Computed values

compound, space group, method, result
FePd5, Cmmm, mBEEF, density of states within about 0.2 eV of the Fermi energy 0.694 states/eV per atom; spin polarisation near the Fermi level -55.69 %; highest spin moment of any atom 3.531 μ_B
K5PtAgO2, P4/mmm, GAM, density of states within about 0.2 eV of the Fermi energy 0.938 states/eV per atom; Voigt–Reuss–Hill shear modulus 11.32 GPa; Young's modulus (Voigt–Reuss–Hill average) 28.47 GPa; C11 38.73 GPa; C12 5.72 GPa; C13 8.53 GPa